DFT results

formula	symmetry	system	functional	remark	result
vacancy on an O site near the interface of SiO2 with polar-face 4H-SiC (structure model 3)	-	3.8 Å into the a-SiO2 from interface 1, (0001) Si face of 4H-SiC in contact with SiO2, bonded to 2 Si	TASK	one site in one model; shallow levels aren't counted; includes a wider rearrangement of the stack; its rebonding leaves an atom further out short of a bond	stable charge state at the VBM of 4H-SiC 2 e; stable charge q for a Fermi energy at the 4H-SiC conduction-band edge 0.00 e
O interstitial defect near the interface between SiO2 and the underlying Si3N4	-	in a-Si3N4, 1.4 Å from interface 2, bonded to 2 Si when q = +2 and to 2 Si when q = -2, E_F − E_VBM(a-Si3N4) = 0, O2 molecular reference	r²SCAN	one site in one model; includes a wider rearrangement of the stack; the defect moves or rebonds away from this site; not converged with the cell's size; its depth differs with its charge; not checked against measurements	defect formation energy E_f for q = +2 0.04 eV
the gas-phase dissociative ionization e⁻ + GaMe3(thf) → GaMe3⁺ + THF + 2 e⁻	-	thf: tetrahydrofuran	PBE0-D3(BJ)//ωB97X-D3(BJ)	not checked against measurements	0 K thermochemical threshold energy 9.01 eV
CH3CH2I* on dmpd-precovered Ru(0001) (1.3 dmpd/nm²)	-	1.59 nm² cell, dmpd: 2,4-dimethylpentadienyl	optB88-vdW//rev-vdW-DF2	the same calculation in rev-vdW-DF2 missed its lab check on clean surfaces; the clean surface's cell may differ in width	weakening of adsorption relative to the clean surface (positive if weaker) 0.10 eV
a-InGaZnO4 with 6.9 surface OH sites per nm²	-	band of the O-H stretch of hydrogen-bonded OH bonded to In and Zr (one mode per cell) at the reacting site after the step O-ZrCl3* + H2O → O-ZrCl2(OH)* + HCl (earlier: ZrCl4 binds at O-H and loses Cl as HCl), simulation cell of 1.2 nm²	rev-vdW-DF2	not checked against measurements; one small patch, and a learned potential made the glass; other bonds also changed, which the equation doesn't show; the product may have lower forms	infrared intensity per cell for polarization perpendicular to the surface 260 km/mol
amorphous Na2Si2O5	-	one He atom, at one cell's bottleneck, in a ring of 2 Na, 4 Si and 6 O atoms, centred 1.56 Å from the nearest atom of the undisturbed glass, closest contact He to Na 2.22 Å	r²SCAN+rVV10	a learned potential made the glass; bonds of the glass change	jump length across the barrier 4.6 angstrom; maximum net host-atom displacement Δr_max for the jump 0.4 angstrom; single-jump E_a from the less stable side (coarser settings) 0.46 eV; single-jump E_a from the more stable side (coarser settings) 0.59 eV
monoclinic HfO2	P21/c	defect pair of strontium incorporated on the hafnium sublattice and carbon incorporated on the oxygen sublattice (Sr_Hf–C_O), ground-state configuration in each charge state	r²SCAN	the supercell may bias an open shell's anisotropy; not checked against measurements	dΔE_f/dε for (001) in-plane biaxial strain (positive in tension), q = -1, ε_F = 0 at the VBM -404 meV/%; strain derivative of the defect formation energy under uniaxial tension along [100], charge state -1, Fermi level at the VBM -200 meV/%
amorphous oxide with a metal composition of In:Ga:Zn = 1:1:2	-	O atom (bonded to 1 In, 1 Ga and 1 Zn; 3.25 Å from the defect) at interstitial H (charge -1; as a hydroxyl; nearest metals Ga at 2.3 Å, Zn at 2.4 Å, In at 3.0 Å, Ga at 3.1 Å and In at 3.1 Å)	LAK on r²SCAN geometries	such values missed their lab check; a learned potential made the glass; it may ionize in a larger cell; metals trap two of the electrons, and in HSE06 such forms are almost never as stable as charge +1	electric quadrupole coupling constant C_Q of the O-17 nucleus 4.04 MHz
non-crystalline HfO2 layer over a non-crystalline Al2O3 underlayer	-	Hf atom (bonded to 7 O at 1.99 to 2.50 Å; 2.9 Å from the defect's centre; 1.0 Å into the amorphous HfO2 from the interface) at interstitial H (charge +1; 0.6 Å into the amorphous HfO2 from the interface) in a stack	PBEsol ΔSCF on HSE06 geometries	atoms' shifts narrowly missed their lab check; one small model of the interface; includes a wider rearrangement of the stack; the frozen core made Hf's shifts 21% too large in test molecules	Hf 4f CLS vs. mean BE inside defect-free a-HfO2 0.59 eV; Hf 4f core-level shift in the initial-state approximation, relative to the average for atoms inside the amorphous HfO2 in the absence of the defect 0.52 eV; core-hole relaxation contribution to the Hf 4f chemical shift vs. the defect-free a-HfO2 interior average 0.07 eV
wurtzite AlN	P63mc	interstitial phosphorus atom (P_i), charge state -1	HSE06 (partly with r²SCAN force constants) + T-matrix	not checked against measurements; the defect's scattering is probably a little low; a charged defect's resonance can depend on the cell's size	first (lowest) phonon-scattering resonance frequency, from phase shifts, whether sharp or broad 2.9 THz
amorphous SiO2 with 1.4 free OH per nm²	-	etch step (*O)3Si(OH) + HF(g) + H2O(g) → (*O)2SiF(OH) + *OH + H2O(g) (HF breaking the Si-O back bond, with H2O as the proton's relay), at the Si that starts bonded to O at 1.62, O at 1.64, O at 1.64 and O at 1.66 Å, whose 1.66 Å bond breaks, 1.45 nm² cell	HSE06-D3(BJ)//r²SCAN+rVV10	not checked against measurements; one patch of a glass that a learned potential made; one site of one small amorphous model; the surface is metastable, as it has a lower form	total binding energy of the two coadsorbed reactants relative to the free molecules and surface (negative if bound) -1.16 eV; relative energy of the separated products (separated reactants = 0) -2.13 eV; rxn energy (sep. reactants → sep. products, best site found) -2.21 eV; E(adsorbed products) − E(separated reactants) -2.75 eV; desorption energy E_des of the volatile product 0.61 eV
AlH(CH3)2* + NiCl2* → AlH(CH3)2Cl* + NiCl* on NiAl(100) (Al termination)	-	-	r²SCAN+rVV10//rev-vdW-DF2	the same calculation in rev-vdW-DF2 missed its lab check	reaction barrier referenced to the separately adsorbed reactants 0.38 eV